Calculated properties

* monoclinic ordered Hf0.5Zr0.5N (C2/m, #12), (010) surface, film 7.9 angstroms in thickness: r2SCAN theoretical bandgap 0.00 eV